Formula & Symmetry & Theory & Result \\
\hline
barium pyrovanadate & P-1, No. 2 & r2SCAN meta-GGA & heat of formation -3.0 eV atom⁻¹ \\
ZrAg2F7 & C2/c, No. 15 & r2SCAN+rVV10 & volume 12 A^3/atom \\